Simulation summary

Within HISS, the neutral O vacancy (site 2 of 4) in BaLaNiBiO6 (space group Cm, #8) (periodic cell with 30 atoms) is found to have a calculated electronic gap between occupied and empty levels of 1.089 eV.